Crystal, Space group, Theory, Remark, SnSe–SrSe mixing energy (Fm-3m endmembers as reference) [meV/atom]
SrSnSe2, P4/mmm, hybrid DFT (HSE06), doubtful: it includes the strain energy of another functional's geometry, 77.06